Calculated properties

When W3CAs (Cmcm) is calculated with r2SCAN+SOC, the electronic density of states near the Fermi level (within about 0.2 eV) is 0.603 states/eV per atom.

When WTa3S7Te (Pm) is calculated with rev-vdW-DF2, the E_f is -1.02 eV/atom.

We ran PET-OMat-S (machine-learned potential) on NiCu2 (P-3m1) and found that its E_f is 0.00 eV/atom.

When Hf3ZrIn2C2 (P-3m1) (ordered P-3m1 structure with 0% unlike-atom pairs) is calculated with PBEsol, the V/N is 17.4 Å³/atom.

We ran EAM (force field) on Ta3W2Mo3 (Pmmm) (+2% biaxial strain in the (001) plane, other dimensions held) and found that its energy difference ΔE with respect to the unstrained lattice is 21.84 meV/atom and its average of the two in-plane principal stresses (tension taken as positive) is 10.11 GPa.

When In2ScAlO6 (C2/m) is calculated with HSE06, the V/N is 11.0 Å³/atom.

When POCl3 (Pmn21) (at 1.5 GPa) is calculated with evGW@r2SCAN, the theoretical E_g (direct) is 9.292 eV and the median energy of optical transitions is 15.10 eV.

When Mg7Tl (P-6m2) is calculated with MACE-MPA-0 (machine-learned potential), the G_VRH is 15.70 GPa, the VRH Young's modulus is 40.92 GPa, the elastic stiffness coefficient c11 is 55.20 GPa, the elastic stiffness coefficient c12 is 25.28 GPa, the elastic stiffness coefficient c13 is 22.39 GPa and the elastic stiffness coefficient c33 is 61.28 GPa.

When Si4CSn3 (Pmm2) (-1% isotropic strain within the (001) plane) is calculated with r2SCAN, the maximum first-shell bond length around silicon is 2.549 Å and the out-of-plane strain normal to (001) is 0.805 %.

We ran r2SCAN on Na2CdBr4 (Cmmm) (-0.75% axial strain in the [001] direction) and found that its strong-absorption edge at α = 10 × 10⁴ cm⁻¹ is 4.697 eV, its power reflection coefficient at 589 nm is 8.986 %, its real part of the complex refractive index at 589 nm is 1.856, its imaginary part of the refractive index at 589 nm is 0.000, its real part of the complex refractive index at 193 nm is 2.334 and its imaginary part of the refractive index at 193 nm is 0.427.

We ran HSE06 on Ag2CeN2 (P-3m1) (-2.4% isotropic strain within the (0001) plane) and found that its electronic density of states near the Fermi level (within about 0.2 eV) is 0.055 states/eV per atom.

We ran optB88-vdW on monoclinic benzene (C6H6) ((001) plane strained biaxially by +3%, remaining dimensions unchanged) and found that its theoretical VBM–CBM gap is 4.43 eV.

When h-TiAl2 is calculated with r2SCAN, the electronic density of states near the Fermi level (within about 0.2 eV) is 0.399 states/eV per atom.

When CrCdO6I (P-31c) (spins alternating (0001) planes) is calculated with r2SCAN, the largest single-site spin moment (m_max) is 2.804 Bohr magnetons and the energy difference ΔE relative to the ferromagnetically initialised solution is -0.11 meV per Cr atom.

We ran LDA on RuFeCoGa (F-43m) and found that its electronic density of states near the Fermi level (within about 0.4 eV) is 0.819 states/eV per atom, its electron spin polarization in an energy window around E_F is 17.67 % and its largest single-site spin moment (m_max) is 2.753 Bohr magnetons.

We ran HISS on TaCo4Si5 (P4/mmm) and found that its V/N is 11.0 Å³/atom.

We ran PBEsol on TaIr2Al5 (I4/mmm) and found that its E_f is -0.58 eV/atom.

When Ti2PtNiSi2 (R3m) (+2.4% axial strain in the [11-20] direction) is calculated with BLYP, the energy difference ΔE with respect to the unstrained lattice is 5.045 meV/atom and the σ (uniaxial, tension positive) is 4.222 GPa.

We ran PET-OMat-S (machine-learned potential) on Na3Ca3Sb2Bi (P-62m) and found that its V/N is 29.8 Å³/atom.

We ran LDA on In2Cu2BiSb (P-4m2) and found that its E_f is 0.12 eV/atom.

When WGaBr6 (F-43m) is calculated with PET-MAD-S 1.6 (machine-learned potential), the E_f is -0.63 eV/atom.

When MnCu14Ge (P4/mmm) is calculated with PBEsol, the bulk modulus B is 158 GPa.

We ran PBEsol on ScBiGa2O6 (P-3) and found that its E_f is -2.19 eV/atom.

When CH7B3O (P-1) is calculated with MS-B86bl (remark: doubtful: it includes the strain energy of another functional's geometry), the E_f is -0.10 eV/atom.